First-principles data

C16H17NO3S [No. 2] by r2SCAN+rVV10 shifted to the HSE06 gap => refractive index at long wavelengths 1.79, electronic permittivity 3.22, refractive index at 589 nm 1.86, birefringence at long wavelengths 0.352, birefringence at 589 nm 0.416, Abbe number 16
Fr2KGdCl6 (francium potassium gadolinium chloride) [No. 225] by r2SCAN+rVV10 shifted to the HSE06 gap => refractive index at long wavelengths 1.62, electronic permittivity 2.63, refractive index at 589 nm 1.64, Abbe number 54, onset of direct absorption at 1 per μm 6.42 eV, calculated onset above band gap 0.07 eV